Simulation summary

crystal, symmetry, theory, result
Au3Cu2Pd3, "Immm, no. 71", DFT (r2SCAN), single-crystal elastic constant C11 218 GPa; single-crystal elastic constant C12 141 GPa; single-crystal elastic constant C13 158 GPa; single-crystal elastic constant C22 218 GPa; single-crystal elastic constant C23 143 GPa; single-crystal elastic constant C33 196 GPa
Cu2NiLa, "P-1, no. 2", DFT (r2SCAN), Fermi-level density of states 0.52 per eV per atom
Ag2MgMn2O6, R-3, r2SCAN+U, bandgap pressure coefficient αP 1.4 meV/GPa; calculated band-gap deformation potential dE_g/d ln V -0.17 eV; calculated hydrostatic deformation potential of the lowest direct gap (dE/d ln V) -0.30 eV; d(log moment)/d(log volume) 0.38; bulk modulus −V(∂P/∂V) 121 GPa
GaMnRu2, "P4/mmm, no. 123", DFT (r2SCAN), Ru–Ga nearest-neighbor distance 2.59 angstrom; Ru–Mn nearest-neighbor distance 2.59 angstrom
Co12TbB6, "R-3m, no. 166", DFT (r2SCAN), average Tb Bader charge 1.75 e; average Co Bader charge 0.04 e; average B Bader charge -0.38 e
C10H15LiO2S, "P-1, no. 2", r2SCAN+rVV10, single-crystal elastic constant C44 6.3 GPa; single-crystal elastic constant C55 8.5 GPa; single-crystal elastic constant C66 4.2 GPa; single-crystal elastic constant C14 0.2 GPa; single-crystal elastic constant C15 7.5 GPa; single-crystal elastic constant C16 -0.1 GPa
ordered W0.5Mo0.5Mn2, "F-43m, no. 216", DFT (r2SCAN), "number of electrons in occupied 5d states per W atom 5.1; tungsten 5d band centre (filled states only, Fermi level at zero) -2.28 eV; number of electrons in occupied 4d states per Mo atom 5.4; molybdenum 4d band centre (filled states only, Fermi level at zero) -2.24 eV; number of electrons in occupied 3d states per Mn atom 5.7; manganese 3d band centre (filled states only, Fermi level at zero) -2.91 eV"
Ga4AuPt3La2, "P-4m2, no. 115", DFT (r2SCAN), real part of the dielectric constant at a wavelength of 633 nm -7.8; imaginary part of the relative permittivity at 633 nm 13